Simulation summary

Q: What does PBE+D3(BJ) give for TaW2MoS8 [P-6m2] ((0001) biaxial strain, ε = +0.5%)?
A: The V/N is 18 Å³/atom.

Task: estimate the GGA-PBEsol result for Ti3ZrO8 [I-42m].
Answer: V/N 10 Å³/atom

Task: estimate the CHGNet 0.3.0 (machine-learned potential) result for TaVSe5 [I4mm] (under 3 GPa).
Answer: V/N 35 Å³/atom

Task: estimate the PET-OMat-S (machine-learned potential) result for CdSnO2 [P4/mmm].
Answer: V/N 15 Å³/atom